CaPt6CuB2 [P6/mmm]
functional: r²SCAN
density of states at the Fermi level with spin-orbit coupling: 0.31 per eV per atom
cohesive energy with SOC: 5.43 eV/atom

ordered LaNi2Sb0.5P1.5 [P-4m2]
functional: r²SCAN
E_F-referenced center of mass of the occupied Sb 5s partial DOS: -10.15 eV
antimony 5p occupation number per atom: 3.3
E_F-referenced center of mass of the occupied Sb 5p partial DOS: -4.36 eV
phosphorus 3p occupation number per atom: 3.7
E_F-referenced center of mass of the occupied P 3p partial DOS: -4.17 eV